Simulation summary

| Compound | Case | Method | Remark | Result |
|---|---|---|---|---|
| the reaction CH3OH* → CH3O* + H* on Rh(111) precovered with 2.5 Me-amd per nm² | 1.57 nm² cell, Me-amd: N,N'-dimethylacetamidinate | r2SCAN+rVV10//rev-vdW-DF2 | the same calculation in rev-vdW-DF2 missed its lab check on clean surfaces' barriers; the slab's lower magnetic state isn't used | barrier height from the adsorbed reactant to the transition state 0.70 eV; activation barrier for the back reaction starting from separately adsorbed products 0.90 eV |
| the reaction Ir(CH2CHCH2)3* → Ir(CH2CHCH2)2(CH2CHCH)* + H* on Ir(111) | - | optB88-vdW//rev-vdW-DF2 | the same calculation in rev-vdW-DF2 missed its lab check | barrier height from the adsorbed reactant to the transition state 0.28 eV; transition-state energy referenced to the vapor-phase reactant -1.13 eV |